HSE06 on r2SCAN geometries gives the coherent twin boundary on (111) in BN (space group F-43m) (a rotation twin) (remark: not checked against measurements) a fault energy per unit area of 95.0 mJ/m².
r2SCAN + Landauer transport gives the (011) twin boundary in C54 TiSi2 (axes labelled so that a < b < c) (remark: this method missed its lab check on pure metals' clean boundaries) an ASR (area-specific resistance) of 0.824 fΩ m², a mean reflection coefficient for electrons of 33.5 % and an areal Landauer conductance of 0.4068 ×10¹⁵ S/m².
ωB97M-V//ωB97X-D3(BJ) predicts that the gas-phase dissociation SnMe3Ph⁻ → SnMe3⁻ + Ph (remark: not checked against measurements; the ion is at best metastable) has a ΔE of dissociation at 0 K of 1.27 eV.
RPBE//rev-vdW-DF2 gives CH3C(C)CHC(CH3)CHO* → CH3C(C)CC(CH3)CHO* + H* on Ru(10-11) an E_a from the adsorbed reactant of 0.66 eV.